formula, symmetry, method, remark, mixing energy relative to Ca2GeS4 and Sr2GeS4 in the Fddd structure [meV atom⁻¹]
SrCaGeS4, Fdd2, DFT (LDA), doubtful: it includes the strain energy of another functional's geometry, -3.006